Simulation summary

| compound | case | theory | remark | base-10 logarithm of the uptake rate on Ru(0001) relative to SiOCH at 150 °C |
|---|---|---|---|---|
| bare Ru(0001) versus methylated amorphous SiO2 (a model of SiOCH), with 2.8 Si-CH3 and 1.4 OH per nm² | initial uptake of tricarbonyl(trimethylenemethane)ruthenium after the inhibitor benzenethiol (100 Pa; a layer with a one-molecule gap in each cell wherever it stays), precursor at 10 Pa | transition-state theory on optB88-vdW//r²SCAN+rVV10 (no better than guessing on published processes) | r2SCAN+rVV10 missed its lab check on sticking probabilities; first steps on ideal surfaces, not a film's selectivity; one patch of a glass that a learned potential made; the slab may have a lower form; this approach missed its lab check on selectivity; uptake on Ru(0001) may be too high; uptake on SiOCH may be too low | 8.2 |